First-principles data

r2SCAN gives orthorhombic Hg3CdS4 (Pmm2) a calculated bandgap energy of 0.17 eV.
HSE06+D3 predicts that orthorhombic CH4N2S (P21212) (at 0.5 GPa) has a calculated bandgap energy of 4.28 eV.
r2SCAN gives trigonal Co8MoWTi2 (P3m1) (at 6 GPa) a calculated bandgap energy of 0.00 eV.
HSEsol predicts that trigonal PtSnHfTe6 (P3m1) (at 4.5 GPa) has a calculated bandgap energy of 0.00 eV.
SCAN+rVV10 gives tetragonal Cu8Ge (I4/mmm) a calculated bandgap energy of 0.00 eV.
WC predicts that tetragonal CuBSeS (P-4) has a calculated bandgap energy of 1.51 eV.
sX-LDA gives rhombohedral Bi2CuK5 (R-3m) a calculated bandgap energy of 0.32 eV.
AM05 predicts that hexagonal Sc2MgSiO6 (P-6m2) has a calculated bandgap energy of 2.38 eV.
HSE06 predicts that triclinic InSbS3Se (P1) has a calculated bandgap energy of 2.80 eV.
HSE06 gives rhombohedral Bi6AgCo (R-3) (on the lattice of CoAgSn6) a calculated bandgap energy of 0.00 eV.
r²SCAN+SOC predicts that cubic Pt7Co (Fm-3m) has a calculated bandgap energy of 0.00 eV.
HSE06 gives Cu2Se (P-3m1) a calculated bandgap energy of 0.00 eV. Experimentally, Cu2Se (phase not stated) has a band gap of 1.23 eV.